DFT results

B1 VC
functional: GGA-PBEsol
density of states N(E) averaged over approximately EF ± 0.2 eV: 0.549 states/eV per atom
Fermi velocity averaged over the Fermi surface: 4.760 10⁵ m/s
GH: 225.7 GPa
aggregate Young's modulus Y (VRH): 551.7 GPa
elastic stiffness coefficient c11: 705.8 GPa
elastic stiffness coefficient c12: 143.8 GPa
observed: shear modulus 157 GPa (298 K), Young's modulus 430 GPa (cubic)

MoPtS4 (P2/m)
functional: LDA
density of states N(E) averaged over approximately EF ± 0.2 eV: 0.548 states/eV per atom

Sr2GaVO6 (P4/mmm)
functional: PW91
density of states N(E) averaged over approximately EF ± 0.2 eV: 0.085 states/eV per atom

TiGeSi (C2/c), [001] axis strained uniaxially by -1%
functional: vdW-DF-C09
density of states N(E) averaged over approximately EF ± 0.2 eV: 0.363 states/eV per atom

NiCoN2Cl2 (Amm2)
functional: LDA
remark: not the ground state
density of states N(E) averaged over approximately EF ± 0.2 eV: 0.574 states/eV per atom
spin polarisation in the vicinity of the Fermi level: -0.67 %
largest local spin magnetic moment μ_spin: 0.431 μ_B

CsAgF3 perovskite (I4/mcm)
functional: GGA-PBEsol
density of states N(E) averaged over approximately EF ± 0.2 eV: 0.219 states/eV per atom

AuF (I4/mmm)
functional: rev-vdW-DF2
density of states N(E) averaged over approximately EF ± 0.2 eV: 1.059 states/eV per atom
Fermi velocity averaged over the Fermi surface: 1.828 10⁵ m/s

Hf3Cu4Ge2 (P-62m)
functional: r²SCAN
density of states N(E) averaged over approximately EF ± 0.2 eV: 0.304 states/eV per atom

HfTa3Si2Ge2 (Pm), external pressure of 3 GPa
functional: GGA-PBE
density of states N(E) averaged over approximately EF ± 0.2 eV: 0.550 states/eV per atom

VSe2, sheet
functional: r²SCAN
density of states N(E) averaged over approximately EF ± 0.2 eV: 0.475 states/eV per atom
spin polarisation in the vicinity of the Fermi level: 84.15 %
largest local spin magnetic moment μ_spin: 1.340 μ_B

ordered EuCd0.5Zn0.5 (P4/mmm)
functional: r²SCAN
remark: doubtful
density of states N(E) averaged over approximately EF ± 0.2 eV: 1.247 states/eV per atom
Fermi velocity averaged over the Fermi surface: 2.438 10⁵ m/s
spin polarisation in the vicinity of the Fermi level: 58.75 %

Mo (P63/mmc)
functional: GGA-PBE
density of states N(E) averaged over approximately EF ± 0.2 eV: 1.319 states/eV per atom
Fermi velocity averaged over the Fermi surface: 5.082 10⁵ m/s
structural energy difference ΔE relative to the bcc phase: 434.3 meV atom⁻¹

AlB3As4 (Imm2)
functional: PBE+D3(BJ)
remark: doubtful
density of states N(E) averaged over approximately EF ± 0.2 eV: 0.068 states/eV per atom

TaNbCo6 (Fm-3m)
functional: GGA-PBEsol
remark: doubtful: the average over energy may be far from the value at the Fermi level itself, and can even change the other way
density of states N(E) averaged over approximately EF ± 0.2 eV: 0.926 states/eV per atom

MoNbN2 (I41/amd)
functional: LDA
density of states N(E) averaged over approximately EF ± 0.2 eV: 0.595 states/eV per atom

HfCrN2 (P-6m2), on the lattice of HfMoN2
functional: GGA-PBEsol
remark: doubtful
density of states N(E) averaged over approximately EF ± 0.2 eV: 0.430 states/eV per atom
Fermi velocity averaged over the Fermi surface: 1.472 10⁵ m/s